| Crystal | Symmetry | Case | Functional | Result |
|---|---|---|---|---|
| tetragonal Mg4HfAg5(101) slab | P4/mmm, no. 123 | slab thickness = 6.3 Å | DFT (PBEsol) | density of states within about 0.2 eV of the Fermi level 0.526 states/eV per atom |
| CaIrO3 | Pnma | (001) surface, 10.5 Å film | DFT-LDA | density of states within about 0.2 eV of the Fermi level 0.737 states/eV per atom |
| tetragonal ZrAu(110) slab | P4/mmm, no. 123 | slab thickness = 10.7 Å | SCAN+rVV10 | density of states within about 0.2 eV of the Fermi level 1.109 states/eV per atom |
| hexagonal Zr3Ru2NiGa3 | P-62m, no. 189 | - | r2SCAN meta-GGA | density of states within about 0.2 eV of the Fermi level 0.619 states/eV per atom |
| monoclinic BiMnSe3(100) slab | P2_1/m, no. 11 | slab thickness = 12.0 Å | r2SCAN meta-GGA | density of states within about 0.2 eV of the Fermi level 0.275 states/eV per atom; spin polarisation near the Fermi level 95.28 %; largest spin moment on one atom 3.930 μB |
| monoclinic YIr3(100) slab | C2/m, no. 12 | slab thickness = 12.9 Å | r2SCAN meta-GGA | density of states within about 0.2 eV of the Fermi level 0.884 states/eV per atom |
| MgInSnBi | - | thin (110)-oriented layer, with a thickness of about 7 Å, orientation given in the ordered crystal's own axes | vdW-DF3-opt1 | density of states within about 0.2 eV of the Fermi level 0.558 states/eV per atom |
| rhombohedral In2CoNiSb2(11-20) slab | R3m, no. 160 | slab thickness = 8.7 Å | r2SCAN meta-GGA | density of states within about 0.2 eV of the Fermi level 0.586 states/eV per atom |
| tetragonal Hf2Au3(100) slab | P4/nmm, no. 129 | slab thickness = 7.0 Å | rev-vdW-DF2 | density of states within about 0.2 eV of the Fermi level 0.635 states/eV per atom |
| rhombohedral ScHfP2(10-10) slab | R-3m, no. 166 | slab thickness = 6.4 Å | r²SCAN+SOC | density of states within about 0.2 eV of the Fermi level 0.628 states/eV per atom |
| rhombohedral CoNiCu2(11-20) slab | R3m, no. 160 | slab thickness = 7.4 Å | HISS | density of states within about 0.2 eV of the Fermi level 0.251 states/eV per atom; spin polarisation near the Fermi level 11.22 %; largest spin moment on one atom 2.359 μB |
| rhombohedral ordered W0.625Mo0.375(10-10) slab | R32, no. 155 | slab thickness = 4.1 Å | DFT (PBEsol) | density of states within about 0.2 eV of the Fermi level 1.053 states/eV per atom |